| formula | system | functional | remark | stable charge q for EV ≤ EF ≤ EC of Ge [e] |
|---|---|---|---|---|
| an O vacancy with added 2 H near the interface of GeO2 on Ge(001) | 0.4 Å into the amorphous GeO2 from interface 1 | r²SCAN | one site in one model; shallow levels aren't counted | 0.00 |